Compound	Space group	System	Method	Remark	Result
InGaZnO4	P2/m	Al on Ga's site next to a vacancy of Zn, Ga and Zn ordered in rows, charge -2, atom: O with 1 Al at 1.76 Å, 1 Ga at 1.83 Å and 1 Zn at 2.14 Å, 1.8 Å from the defect	r²SCAN ΔSCF	such values missed their lab check	O 1s XPS chemical shift vs. the equivalent site in the defect-free crystal -1.49 eV; O 1s binding energy minus its site-averaged value in the defect-free lattice -1.22 eV; initial-state component of the oxygen 1s XPS chemical shift, referenced to the same crystallographic site in the defect-free host -1.81 eV; screening contribution to the O 1s binding-energy shift with respect to the corresponding site in the pristine crystal 0.32 eV
silicon (Si)	-	C–B complex (C_i–B_Si), lowest-energy configuration for each charge state	r²SCAN	one charge would lose its carrier to a band	(1+/0) defect level above the top of the valence band -0.21 eV; pressure coefficient of the energy separation from the VBM up to the (+1/0) level 9 meV/GPa; rate of change with pressure of E_C − E_T for the (+1/0) level -27 meV/GPa
Hf(MeCp)2Me(OMe) adsorbed on Ru(0001), with a quarter layer of O in hcp hollows (2×2)	-	associative (non-dissociative) adsorption at 0.57 nm⁻²	rev-vdW-DF2	not checked against measurements; at best metastable, as a reacted form is lower in r2SCAN+rVV10	binding energy to the surface (negative if bound) -1.42 eV
gas-phase reaction Ru(tmm)(CO)2 + Si(OH)3(Si(OH)3) → Ru(Si(OH)3)2(tmm)(CO)2	-	second reactant: a molecular model of an oxygen vacancy, which is an Si-Si bond; surface modeled: silica; tmm: trimethylenemethane	PBE0-D3(BJ)//ωB97X-D3(BJ)	not checked against measurements	ΔH‡ (298 K, singlet path, vs. separated reactants) -26.9 kJ mol⁻¹
β-Si3N4(0001) with 6.0 NH2 and 6.0 NH per nm²	-	loss peak (mostly the N-H stretch of weakly hydrogen-bonded NH bonded to two Si) in the infrared difference spectrum (after less before, reacting groups only, field normal to the surface, 20 cm-1 line width) of the step N-H* + SiH3(NiPr2) → N-SiH3* + HNiPr2, 1.5 nm² cell	r²SCAN+rVV10	such values missed their lab check in r2SCAN+rVV10; the product may have lower forms	band position (harmonic approximation) 3383 1/cm
oxygen vacancy in amorphous mixed Ga–Zn oxide, metal ratio Ga:Zn = 2:1	-	average over O sites having 3 Ga–O bonds	r²SCAN	a learned potential made the glass; not checked against measurements	energy referenced to the average over O sites, charge +2 0.12 eV
amorphous phase of In-Ga-Zn-O with 2:1:1 cation stoichiometry	-	Ga atom (bonded to 4 O at 1.80 to 1.95 Å), pristine, quenched model 7	r²SCAN with semicore states	such values missed their lab check; a learned potential made the glass	nuclear quadrupole coupling constant C_Q of ⁷¹Ga -25.9 MHz
amorphous Al2O3 with 7.2×10¹⁴ OH/cm²	-	reaction O-H* + Mo(NMe2)4 → O-Mo(NMe2)3* + HNMe2 (Mo(NMe2)4 = tetrakis(dimethylamido)molybdenum) at a full inhibitor layer of aniline (bound by aniline + OH* → C6H6N* + H2O; 4.5 per nm²), 1.11 nm² surface unit cell, gas-phase pressure of 10 Pa	transition-state theory on optB88-vdW//r²SCAN+rVV10	not checked against measurements; from a constrained structure, not a true saddle; its electronic state is in doubt; one patch of a glass that a learned potential made; other bonds change too; the slab has a lower form; with estimated vibrations	base-10 logarithm of the unimolecular rate constant from the adsorbed state in s⁻¹ at 250 °C -99.9
binding of neutral C4H4O4 to [Ti(OH)4(H2O)2] in water yielding [TiO(C4H2O4)(H2O)3] and 2 H2O	-	ligand, in any protonation state: maleate	ωB97M-V/SMD//B3LYP-D4 with no outer waters	not checked against measurements, and ωB97M-V/SMD's mean absolute error on binding constants is 8.1 log units	log K_eq at 25 °C 7.1; standard Gibbs free energy change for the reaction at 25 °C -40.4 kJ mol⁻¹
GaCl3 on an initially clean TiO2(101) surface, anatase polymorph	-	associative (non-dissociative) adsorption at 0.86 nm⁻²	ωB97M-V//r²SCAN+rVV10	not checked against measurements; counts from the monomer, though the vapour can be largely dimers	binding energy to the surface (negative if bound) -2.22 eV
Ni_3 on clean MgO(100)	-	lowest-energy 3D or upright configuration	r²SCAN+rVV10	-	minimum Ni–Ni distance within the cluster 2.19 Å; shortest adsorbate–O(surface) distance 1.87 Å; overall charge state of the cluster from Bader charge analysis -0.28 e; Hirshfeld-partitioned net spin moment on the supported cluster 2.0 Bohr magnetons; E_adh (vs. isolated cluster at its as-adsorbed geometry, positive if bound) 3.24 eV
rutile (001) TiO2/GeO2 SL	-	3 and 1 cation planes in turn, stress-free, space group Amm2	r²SCAN+rVV10	not checked against measurements	normalised weight w_O at the valence band edge 0.99; Ti contribution to the conduction band minimum 0.80; O contribution to the conduction band minimum 0.11; Ge contribution to the conduction band minimum 0.09
W	Im-3m	La on W's site at the top of the slip by 1/2[11-1] on (112)	RPBE on r²SCAN geometries	not checked against measurements	segregation energy at the site closest to the fault plane (negative = bound) -1.738 eV
gallium(III) phosphide (GaP)	-	Al at an interstitial site (Al_i), at the chemical-potential limit giving the lowest formation energy, Δμ(Al) = -0.44 eV (elemental reference)	r²SCAN with HSE06 band edges	a lower state may be missing; an unsure finite-size correction; not checked against measurements	defect formation energy of the +3 charge state for E_F at the valence band edge 1.19 eV
dissociative electron capture by gaseous MnBr(CO)3 to give Mn(CO)3⁻ and atomic bromine	-	-	ωB97M-V//ωB97X-D3(BJ)	not checked against measurements; the double hybrid and the other functionals disagree; a ground state's spin is unsure; spin-contaminated	thermodynamic threshold (T = 0 K) 2.44 eV
gaseous La(OH)	-	name: hydroxolanthanum	r²SCAN-D4//ωB97X-D3(BJ)	-	electronic energy of the triplet state with respect to the singlet state 0.06 eV
aqueous species VO(OH)(H2O)4²⁺	-	octahedral coordination, spin singlet	ωB97M-V/SMD//B3LYP-D4 with no outer waters	-	E(HOMO) -12.724 eV; LUMO energy (may be a diffuse state) -2.077 eV; continuum-model energy of solvation -1033.7 kJ mol⁻¹; dipole moment relative to the centre of mass 13.59 D
low quartz (silicon dioxide)	-	Ge–B complex (Ge_Si–B_Si), charge 0, spin 1/2, about C1 symmetry, nucleus: Si with 4 O at 1.61 to 1.62 Å, 3.92 Å from the atom with the most spin	DD-PBE0 on HSE06 geometries	-	integrated spin magnetization in the atom's Voronoi volume 0.000 electrons
the reaction NH3* + Br* → NH2* + HBr* on Al-terminated Al3Ti(110)	-	-	RPBE//rev-vdW-DF2	a lower path, on which other bonds change too, may exist; a lower minimum lies just before the saddle	E_a relative to separately adsorbed reactants 1.49 eV
a-Si2N2O (NH2: 1.7 nm⁻², OH: 3.4 nm⁻², NH: 3.4 nm⁻²)	-	PH3 adsorbed, A = 1.18 nm² per cell	transition-state theory on rev-vdW-DF2//r²SCAN+rVV10	not checked against measurements; one patch of a glass that a learned potential made; the slab has a lower form	Arrhenius activation energy of molecular desorption at 250 °C 0.19 eV; log10 of the rate coefficient for molecular desorption in s⁻¹ at 150 °C 12.1; log10 of the rate coefficient for molecular desorption in s⁻¹ at 250 °C 12.6; log10 of the rate coefficient for molecular desorption in s⁻¹ at 350 °C 12.9; log10 of the rate coefficient for molecular desorption in s⁻¹ at 450 °C 13.0
MoHCp adsorbed on Mo(110)	-	-	rev-vdW-DF2	-	adsorbate net charge from Bader charge analysis -1.36 e; adsorption-induced work function change at a coverage of one adsorbate per 1.12 nm² -0.79 eV; wavenumber of the stiffest harmonic adsorbate mode 3054 1/cm
MoO2Cl2 adsorbed on the hydroxylated bixbyite Y2O3 (111) surface (3.1 bridging OH nm⁻²)	-	associative (non-dissociative) adsorption at 0.52 nm⁻²	r²SCAN+rVV10	at best metastable, as a reacted form is lower in r2SCAN+rVV10	shortest O(adsorbate)-Y(surface) bond length 2.43 Å; shortest Mo(adsorbate)-O(surface) bond length 1.88 Å; shortest H-bond distance r(H···Cl), surface O-H donor 2.24 Å; largest Mo-Cl bond length change upon adsorption 0.167 Å; largest Mo-O bond length change upon adsorption 0.064 Å
silicon carbide (SiC)	F-43m	shear displacement of 1/2[1-10] across the (111) slip plane, shuffle set, free-electron concentration of 10×10²⁰ cm⁻³	r²SCAN	not checked against measurements	unstable stacking fault energy γ_usf with relaxation only normal to the slip plane 4072 mJ/m²; fraction of the full slip at which the generalized stacking fault energy peaks, relaxed only along the normal 0.5; maximum restoring stress, relaxation along the plane normal only 42.02 GPa
H2* on Si-terminated Mo3Si(110)	-	-	r²SCAN+rVV10//rev-vdW-DF2	the same calculation in rev-vdW-DF2 missed its lab check on binding energies	adsorption free energy in the harmonic approximation at 200 °C and 10 Pa 0.58 eV; adsorption free energy in the harmonic approximation at 300 °C and 10 Pa 0.78 eV; adsorption free energy in the harmonic approximation at 400 °C and 10 Pa 0.98 eV